Calculated properties

## InLu2 in P6_3/mmc, No. 194
SevenNet-0 (machine-learned potential) results
enthalpy of formation: -0.33 eV/atom

## Cd2SnSiP4 in I-4, -1.2% biaxial strain in the (110) plane
DFT (r2SCAN) results
c: 10.92 angstrom
crystal density: 4.477 g cm⁻³
average nearest-neighbour interatomic distance: 2.356 angstrom
shortest Sn–neighbor distance in the first coordination shell: 2.503 angstrom
largest Sn–ligand distance in the first coordination shell: 2.512 angstrom
lattice strain Δd/d0 of the (110) planes: 0.920 %